Simulation summary

2H-WS2 (P63/mmc) with Cl on 1.56% of the S sites (5.7×10²⁰ cm⁻³) (bulk layered crystal, periodic array of neutral dopants, at the undoped r2SCAN+rVV10 lattice, site symmetry m) was studied in r²SCAN+rVV10 (remark: not checked against measurements; another form is close in energy, and other methods may prefer it), where its average Cl nearest-neighbor distance equals 2.591 Å, its shortest distance from Cl to an atom in its first coordination shell equals 2.488 Å, its largest distance from Cl to a nearest neighbor equals 2.797 Å, its Cl displacement from the substitutional site equals 0.27 Å, its total spin moment per impurity equals 1 μB and its average bond length of the replaced host atom before doping equals 2.409 Å.